| compound | space group | theory | incompressibility [GPa] |
|---|---|---|---|
| K4BeAsP | R3m | PET-OMat-S (machine-learned potential) | 16 |